{"formula": "tetragonal perovskite SrRuO3", "sg": "I4/mcm, #140", "case": "-2.4% biaxial strain parallel to (001)", "xc": "MACE-MPA-0 (machine-learned potential)", "E_strained − E_unstrained [meV/atom]": 8.240, "mean in-plane stress σ∥ (positive = tensile) [GPa]": -4.557}